[DFT (r2SCAN)] Nb₃Si₂ (P4/mbm, no. 127): volume = 15.9 Å³ per atom